According to HSE06, the scandium–strontium complex (Sc_{Hf}–Sr_{Hf}) in m-HfO2 (remark: the host may rearrange around Sc_Hf–Sr_Hf(-1)) has a metastable E(−1/−2) - E_VBM of 1.72 eV and a metastable E_CBM - E(−1/−2) of 3.97 eV.